First-principles data

DFT-PBE gives iridium nickel silicide (IrNi3Si4) (space group No. 6) a V/N of 12.9 Å³ per atom. GFN1-xTB (tight binding) predicts that indium aluminum phosphide (InAl2P3) (space group No. 156) (under biaxial strain of -1.2% in the (0001) plane) has a V/N of 22.7 Å³ per atom. DFT (LDA) predicts that HfSSe (space group No. 164) (pressure: 2 GPa) has a V/N of 21.0 Å³ per atom. MACE-MPA-0 (machine-learned potential) predicts that AlAs3In2SbTi (space group No. 8) has a V/N of 28.2 Å³ per atom. PET-MAD-S 1.6 (machine-learned potential) gives yttrium gallium nitride (Y3GaN4) (space group No. 156) (remark: doubtful: it relaxed to a cell whose proportions differ from the given one's by over 8%) a V/N of 15.9 Å³ per atom. DFT-PBE gives GeO6Si2 (space group No. 5) a V/N of 13.7 Å³ per atom. EAM (force field) gives MoAl2 intermetallic (space group No. 123) (under biaxial strain of +0.75% in the (001) plane) a V/N of 22.2 Å³ per atom. SevenNet-l3i5 (machine-learned potential) gives MnFePtNi intermetallic (space group No. 47) a V/N of 12.7 Å³ per atom.